Simulation summary

Within r2SCAN meta-GGA, an extra Au atom in amorphous Al2O3 (Fermi level at mid-gap) (remark: not checked against measurements; a learned potential made the glass) is found to have a most stable charge state of 1 e. Within HSE06 ΔSCF on r2SCAN+rVV10 geometries, a surface Hf atom (bonded to 6 O, and to F of the adsorbate; 1.6 Å below the adsorbate-free surface's top heavy atom) beside reacted NF3 (split into F2N (on N) and F (on Hf)) on aminated monoclinic HfO2(001) with 3.8 × 10¹⁴ cm⁻² bridging NH2 and 3.8 × 10¹⁴ cm⁻² bridging OH (coverage 0.95 per nm²) (remark: its lab check passed, but had no case like this; the surface is metastable, as it has a lower form; its calibration, in a metal, may not carry over; other products may be lower; less sure for a transition metal in a compound) is found to have a core-level Hf 4f7/2 binding energy (from the vacuum level of the adsorbate-free surface, calibrated to one measured line) of 21.00 eV.